Computed values

At the DFT (r2SCAN) level, N impurity at the fcc Cu Σ9 (221)[1-10] symmetric tilt GB (interstitial solute, areal density 5.21 nm⁻²) shows a nearest-neighbor N-Cu distance (shortest) of 2.01 Å, a d_min(N-N) of 2.53 Å, a Bader charge on the nitrogen solute of -1.08 e and a solute-induced expansion normal to the boundary (relative to the clean boundary) of 0.14 Å.